Calculated properties

crystal, case, functional, remark, initial-state ΔBE(Ga 1s) vs. the Ga mean in the defect-free film [eV], "Ga 1s binding energy shift without final-state effects, relative to the same atom in the absence of the defect [eV]"
low-density a-InGaZnO4 model with ρ = 5.53 g·cm⁻³, "Ga atom (bonded to 4 O; 3.50 Å from the defect) at an O vacancy holding one H (charge -1; as H on metal; the missing O was bonded to 1 Ga and 2 Zn; nearest metals Zn at 1.8 Å, Zn at 2.5 Å, Ga at 2.7 Å, Zn at 3.4 Å and Ga at 3.8 Å)", DFT (r2SCAN), "not checked against measurements; a learned potential made the glass; metals trap two of the electrons, and in HSE06 such forms are almost never as stable as charge +1; without the cell's charged background, about 0.2 eV higher per unit of positive charge; with the core hole its sign may differ", 0.01, 0.07